Simulation summary

Al on W's site in a stack of amorphous SiO2 between W(110) electrodes with 1.8 more O per nm², in the electrode's outer plane at interface 1, at a site bonded to 2 O + 8 W, 8.8×10¹³ per cm²; LAK (remark: one site in one model; only its sign was checked against measurements); ΔSBH for electrons (positive = increase in effective work function) 0.06 eV
periclase (MgO), Fe(Mg); r2SCAN with HSE06 band edges (remark: the carriers may be the host's own; a charge may not be stable; this method missed its lab check); most positive thermodynamically stable charge state 3 e
gas-phase electron–MoO2Cl(OH) collision process yielding the MoOCl(OH)⁺ fragment ion, a neutral O atom and 2 free electrons; r2SCAN-D4//ωB97X-D3(BJ) (remark: not checked against measurements); 0 K thermochemical threshold energy 15.02 eV
amorphous In-Ga-Zn oxide (In:Ga:Zn = 1:2:1), O atom (bonded to 2 Ga; 3.40 Å from the defect) at interstitial H (charge -1; as a hydroxyl; nearest metals Ga at 2.3 Å, Zn at 2.3 Å, In at 2.6 Å, Ga at 2.8 Å and Ga at 3.0 Å); r2SCAN (remark: not checked against measurements; a learned potential made the glass; it may ionize in a larger cell; metals trap two of the electrons, and in HSE06 such forms are almost never as stable as charge +1; without the cell's charged background, about 0.2 eV higher per unit of positive charge; with the core hole its sign may differ); initial-state chemical shift of the O 1s binding energy from its mean in the defect-free film -0.59 eV; initial-state chemical shift of the O 1s XPS binding energy from the same atom's defect-free value -0.05 eV
the reaction CH3C(CH2)NC(CH3)NC(CH2)CH3* → CH3C(CH2)NC(CH3)NC(CH2)CH2* + H* on Ni-terminated δ-Ni2Si(100) (axes b < a < c); rev-vdW-DF2; d(C–H) at the transition state for the bond being cleaved 1.62 Å; ν_imag of the transition state (magnitude, slab frozen) 755 cm^-1; net atomic Bader charges summed over the adsorbate in the transition state -1.02 e; ZPE correction to the forward barrier -0.17 eV
atomic O adsorbed on the clean NiAl(110) surface, at an adsorbate coverage of 1.08 per square nanometre; r2SCAN+rVV10; shortest interfacial O-Ni bond, adsorbate O to substrate Ni 1.96 Å; shortest interfacial O-Al bond, adsorbate O to substrate Al 1.80 Å
Ce-doped polar orthorhombic ZrO2 (Pca2₁) with Ce on 6.25% of cation sites, (001) film, +2% biaxial strain, Zr30Ce2O64 SQS cell, single domain, axis 1 = long axis, axis 3 ∥ P (fluorite reference); r2SCAN+rVV10 (remark: not checked against measurements); piezoelectric modulus d33,f of a laterally clamped film along the surface normal -7.11 pm/V
bare copper(111), HfCl4 adsorbed on a full inhibitor layer of pyridine (bound by pyridine → C5H4N* + ½ H2; 4.7 per nm²), in-plane cell area 1.48 nm²; optB88-vdW//r2SCAN+rVV10 (remark: not checked against measurements); molecular adsorption energy (negative if bound) -0.50 eV
zinc-blende SiGe, Cu(Si), ordered alloy phase, net charge -2, electron spin 1/2, defect symmetry ≈ Cs; r2SCAN on HSE06 geometries; total net spin on copper atoms 0.20 electrons; total net spin on germanium atoms 0.50 electrons; total net spin on silicon atoms 0.30 electrons
gas-phase dissociative ionization e⁻ + InF3(NHMe2) → InF3⁺ + HNMe2 + 2 e⁻; B2GP-PLYP-D3(BJ)//ωB97X-D3(BJ) (remark: not checked against measurements); 0 K thermochemical threshold energy 14.89 eV
a-Al2O3 slab with 7.2 surface OH per nm², bis(ethylbenzene)molybdenum adsorbed on a full inhibitor layer of (dimethylamino)trimethylsilane (bound by SiMe3(NMe2) + H* → SiC3H9* + C2H7N; 2.7 per nm²), in-plane cell area 1.11 nm²; HSE06-D3(BJ)//r2SCAN+rVV10 (remark: not checked against measurements; crowded by its periodic images; one patch of a glass that a learned potential made; the slab has a lower form); molecular adsorption energy (negative if bound) -0.92 eV
C (Fd-3m), interstitial Li, charge +1, no free-carrier scattering, 1e20 defects/cm³; HSE06 (partly with r2SCAN force constants) + T-matrix and Boltzmann transport (remark: the same calculation in r2SCAN missed its lab check on dopants that give free carriers; from a small supercell, whose images affect the defect strongly); avg. phonon-defect scattering rate (ΔIFC only, f = 4 THz) 0.028 ns⁻¹; avg. phonon-defect scattering rate (ΔIFC only, f = 6 THz) 0.15 ns⁻¹; avg. phonon-defect scattering rate (ΔIFC only, f = 8 THz) 0.49 ns⁻¹; avg. phonon-defect scattering rate (ΔIFC only, f = 12 THz) 2.6 ns⁻¹; avg. phonon-defect scattering rate (ΔIFC only, f = 16 THz) 9.9 ns⁻¹; avg. phonon-defect scattering rate (ΔIFC only, f = 24 THz) 41 ns⁻¹